Calculated properties

Formula & Case & Functional & Average Born effective charge of La [e] & Average Born effective charge of Zr [e] & Average Born effective charge of Ge [e] & Average Born effective charge of O [e] \\
\hline
monoclinic (P21/c) ZrO$_{2}$ with La on 6.25% and Ge on 3.12% of cation sites and compensating vacancies on 1.56% of O sites & fully relaxed Zr$_{29}$La$_{2}$GeO$_{63}$ supercell, one special quasi-random structure & r2SCAN+rVV10 & 4.30 & 5.27 & 4.02 & -2.63 \\